r²SCAN+D4 predicts that Ba₂ZnH₆ [P3̄m1, trigonal] (+2.4% equibiaxial strain in (0001)) has an energy relative to the unstrained cell of 5.271 meV/atom and a mean in-plane stress, positive in tension of 2.585 GPa.
In the lab, unstrained AgAlS2 (chalcopyrite, I-42d) shows a band gap of 3.13 eV. HSE06 gives chalcopyrite AgAlS₂ [I4̄2d, tetragonal] (uniaxial ε_[001] = +2%, ε_⊥ = 0) a computed band gap of 3.11 eV.
r²SCAN+rVV10 gives Sr₂ZnI₆ [C2/m, monoclinic] a mean distance from the Zn site to its 6 nearest neighbours of 2.938 Å.
PBEsol predicts that Cs₂SrCd₂S₄ [C2/m, monoclinic] (using the Cs₂SrZn₂S₄ cell parameters) has a computed band gap of 1.97 eV.